First-principles data

Compound  Symmetry  Case  Method  Remark  Result
amorphous In-Ga-Zn oxide (In:Ga:Zn = 2:2:1)  -  In atom (bonded to 5 O and 1 H; to 5 O without the defect; 2.22 Å from the defect) at interstitial H (charge -1; as H on metal; nearest metals In at 1.9 Å, In at 2.0 Å, In at 2.2 Å, Zn at 2.9 Å and Ga at 3.2 Å)  r2SCAN  not checked against measurements; a learned potential made the glass; usually not the lowest form at this charge; without the cell's charged background, about 0.2 eV higher per unit of positive charge; with the core hole its sign may differ  initial-state contribution to the In 1s binding energy shift from the average over In atoms in the defect-free film 0.07 eV; initial-state ΔBE(In 1s) vs. the same atom without the defect -0.14 eV
Cl dopant at the O site of amorphous In-Ga-O with cation ratio In:Ga = 1:1  -  at an O site originally bonded to Ga at 1.84 Å, Ga at 1.86 Å, In at 2.08 Å, Fermi level at the conduction band minimum, against ½Cl2 and ½O2  HSE06  a learned potential made the glass; not checked against measurements; one site in one model; includes a lasting rearrangement of the glass  defect formation energy, q = +1 1.89 eV
amorphous InGaZnO4 (cooled at 3 K/ps)  -  O atom (neighbours Ga at 1.82 Å (which has 4 O), Zn at 1.92 Å (4 O), In at 2.10 Å (4 O); 2.59 Å from the defect) at an O vacancy holding one H (charge -1; as H on metal; the missing O was bonded to 2 In, 1 Ga and 1 Zn; nearest metals In at 1.3 Å, In at 2.1 Å, Ga at 2.3 Å, Zn at 2.7 Å and Ga at 3.4 Å)  r²SCAN ΔSCF  not checked against measurements; a learned potential made the glass; metals trap two of the electrons, and in HSE06 such forms are almost never as stable as charge +1; without the cell's charged background, about 0.2 eV higher per unit of positive charge  O 1s core-level binding energy shift relative to the O average in the defect-free film -0.33 eV
Mo  Im-3m  P migration by the interstitial mechanism  PBEsol on rescaled r²SCAN geometries  not checked against measurements; the barrier differs much at the rougher settings that chose the path  migration barrier for 3D diffusion without ZPE correction 0.26 eV; migration energy Em for three-dimensional diffusion including r2SCAN ZPE 0.23 eV
c-Si  -  -  rev-vdW-DF2  -  shortest Si-Si interatomic distance 2.363 Å
gaseous TaCl  -  name: tantalum monochloride  ωB97M-V without VV10//ωB97X-D3(BJ)  a ground state's spin is unsure  permanent dipole moment (PDM) 1.75 D
short-circuited Ag(001)/KNbO3(001)/Ag(001) capacitor with a tetragonal P4mm film  -  17 cation planes thick, ending in NbO2, fcc Ag strained to fit the film, abrupt single-domain model, polarity named as it started, planes counted from the interface that the polarization points away from  r²SCAN+rVV10  not checked against measurements; the film lost most of its polarization as it relaxed  layer-projected DOS at the Fermi energy, cation layer 1 0.55 per eV per cation; layer-projected DOS at the Fermi energy, cation layer 2 0.0068 per eV per cation; layer-projected DOS at the Fermi energy, cation layer 3 0.44 per eV per cation; layer-projected DOS at the Fermi energy, cation layer 4 0.0054 per eV per cation; layer-projected DOS at the Fermi energy, cation layer 5 0.41 per eV per cation; layer-projected DOS at the Fermi energy, cation layer 6 0.0061 per eV per cation
amorphous In-Ga-Zn oxide (In:Ga:Zn = 1:2:1)  -  O atom (bonded to 2 Ga and 2 Zn at 1.90 to 2.14 Å), defect-free, quenched sample 2  LAK on r²SCAN geometries  such values missed their lab check; a learned potential made the glass  ¹⁷O quadrupolar coupling constant C_Q -2.65 MHz
H2O2 on defective single-layer MoS2 (unsupported), with 1 in 16 S sites of the top S layer vacant  -  coverage 0.72 per nm², intact  ωB97M-V//r²SCAN+rVV10  not checked against measurements; at best metastable, as a reacted form is lower in r2SCAN+rVV10  adsorption energy, negative when adsorption is favourable -0.28 eV
Si0.5Ge0.5(100)-(2×1), with one H on each dimer atom, then modified (H replaced by F: 0.8 per nm²)  -  recoil ejection of F from the surface, kick along the outward normal to the F atom, which has 1 F-Si bond to the surface and lies 0.06 Å below the highest atom, 1.22 nm² cell at 0 K, one trajectory after a recoil of 6.773 eV  r²SCAN molecular dynamics  -  surface-normal KE of F (t = 6.77 fs) 5.24 eV; surface-normal KE of F (t = 14.83 fs) 3.43 eV; surface-normal KE of F (t = 23.83 fs) 2.23 eV; surface-normal KE of F (t = 35.83 fs) 1.45 eV; surface-normal KE of F (t = 49.33 fs) 1.09 eV; surface-normal KE of F (t = 64.33 fs) 0.91 eV
isolated neutral Ir–Hg diatomic system  -  lowest electronic state found, positive if the Hg end is positive  scalar-relativistic r²SCAN  -  dipole moment at a separation of 1 Å 0.39 D; dipole moment at a separation of 1.1 Å -0.82 D; dipole moment at a separation of 1.2 Å -1.17 D; dipole moment at a separation of 1.3 Å -1.15 D; dipole moment at a separation of 1.4 Å -0.35 D; dipole moment at a separation of 1.5 Å 0.28 D
the hcp Ru(0001) / bcc Mo(110) junction  -  listed from the bottom up, matched at 15:14 surface cells, strained by up to 1.4%, each crystal's close-packed rows turned from the last one's by 11°  r2SCAN  this method missed its lab check; an idealized interface  interfacial work of adhesion, Mo overlayer on Ru 5.00 J/m²
In-Ga-Zn oxide (amorphous, 3:1:2 metal atomic ratio)  -  In atom (neighbours O at 2.04, 2.05, 2.14 and 2.18 Å; nearest metal Ga at 3.06 Å; 3.31 Å from the defect) at an O vacancy (charge +2; the missing O was bonded to 2 In and 1 Ga; nearest metals Ga at 2.4 Å, In at 2.6 Å, Ga at 3.2 Å, In at 3.3 Å and Zn at 3.4 Å)  r²SCAN ΔSCF  not checked against measurements; a learned potential made the glass; without the cell's charged background, about 0.2 eV higher per unit of positive charge  In 3d core-level binding energy shift relative to the In average in the defect-free film 0.53 eV
m-ZrO2 (101) slab in vacuum (P21/c, 5 cation layers)  -  bare  r²SCAN+rVV10  not checked against measurements; the k-mesh can miss a band edge  ionisation potential averaged over the two faces 6.61 eV; EA (average of both surfaces) 2.17 eV; calculated band gap (counting any surface states) 4.43 eV
bare HfO2(001) (monoclinic, rearranged, 11.4 HBr adsorbed per nm²)  -  1.05 nm² cell  r²SCAN+rVV10  a rebuilt layer, which a real surface needn't reach  number of back bonds broken in the simulation cell 10
oxygen vacancy in amorphous gallium–zinc oxide (Ga:Zn atomic ratio 1:1)  -  162-atom sample no. 8, Fermi level at the conduction band minimum, against ½O2  r2SCAN  a learned potential made the glass; not checked against measurements  ΔEf of the most stable configuration among the sites, q = +2 2.35 eV; ΔEf of the most stable configuration among the sites, q = 0 3.15 eV
CH3CH(CH3)NCHCNC(CH2)CH2 on Ni(111)  -  -  rev-vdW-DF2  this method missed its lab check  formation energy relative to CH4(g), NH3(g) and H2(g) 7.32 eV
clean TiN(100)  -  reaction Hf(NMe2)4 → Hf(NMe2)3* + NMe2* (Hf(NMe2)4 = tetrakis(dimethylamido)hafnium), 1.16 nm² cell, gas at 10 Pa  transition-state theory on rev-vdW-DF2//r²SCAN+rVV10  this method missed its lab check on sticking probabilities; crowded by its periodic images; the product can fall back, so it assumes a further step that takes 1 s; with estimated vibrations  log10 of the net rate per site in s⁻¹ at 150 °C, ignoring competing reactions -8.1; log10 of the net rate per site in s⁻¹ at 250 °C, ignoring competing reactions -6.9; log10 of the net rate per site in s⁻¹ at 350 °C, ignoring competing reactions -6.3; log10 of the net rate per site in s⁻¹ at 450 °C, ignoring competing reactions -8.1
freestanding ZrO2 membrane with (101) faces and 6 cation layers, derived from the tetragonal P42/nmc polymorph  -  indexed on a 3.6 × 3.6 × 5.2 Å cell, bare, doped with 1 Ti for Zr per 45 Å² cell, dopants in the outermost cation layer  PBEsol on r²SCAN+rVV10 geometries  the same calculation in r2SCAN+rVV10 missed its lab check  segregation energy relative to the slab center (negative = favorable) -0.041 eV per Ti
cubic InAs  F-43m, no. 216  Ga_{In} center, neutral  PBEsol (partly with r²SCAN force constants) + T-matrix and Boltzmann transport  the same calculation in r2SCAN missed its lab check; the host's gap nearly or wholly closes in this functional  defect concentration at which κ_latt(300 K) is 10% below its defect-free value 4.4e+19 cm⁻³; defect concentration at which κ_latt(300 K) is 50% below its defect-free value 9e+20 cm⁻³
gas-phase reaction WOBr3 → WOBr2 + Br  -  -  ωB97M-V//PBE0-D3(BJ)  not checked against measurements; a ground state's spin is unsure  ΔH_298K of reaction 287.6 kJ mol⁻¹
Li2RhIn  F-43m, no. 216  r2SCAN structure  LAK  -  mean Fermi velocity vF 8.60 ×10⁵ m/s
F at the Σ9 symmetric tilt grain boundary with [1-10] tilt axis and (221) habit plane in fcc Ir  -  substituting on the most open Ir site, one solute atom per 0.89 nm²  r2SCAN  this method missed its lab check  solute segregation energy, referenced to a substitutional site in bulk Ir (negative values favour segregation) -1.78 eV
P21/c monoclinic phase of HfO2 with Y dopants at 6.25% of cation sites and charge-neutralizing O vacancies at 1.56% of sites  -  clamped to the polar phase's (001) plane at -2% biaxial strain, in its own lowest orientation, one quasi-random Hf30Y2O63 cell  r²SCAN+rVV10  -  mean Z* of Y 3.95 e; mean Z* of Hf 5.11 e; mean Z* of O -2.56 e